{"formula": "P₂S₃", "sg": "P2₁/c, monoclinic", "case": "scheme: MBD, parts: layers", "xc": "HSE06+TS (on r2SCAN+rVV10's structures)", "exfoliation energy in HSE06+TS [meV/Å²]": 12.9}
{"formula": "BiAsO₃", "sg": "P2₁/c, monoclinic", "case": "scheme: MBD-FI, parts: layers", "xc": "HSE06+TS (on r2SCAN+D4's structures)", "exfoliation energy in HSE06+TS [meV/Å²]": 27.3}
{"formula": "tungstenite (WS₂)", "sg": "P6₃/mmc, hexagonal", "case": "scheme: MBD-FI, parts: layers", "xc": "HSE06+TS", "exfoliation energy in HSE06+TS [meV/Å²]": 34.5}
{"formula": "B3AsSe2", "sg": "R3m", "case": "scheme: MBD, parts: layers", "xc": "HSE06+TS (on r2SCAN+rVV10's structures, with its gain from restacking)", "exfoliation energy in HSE06+TS [meV/Å²]": 25.5}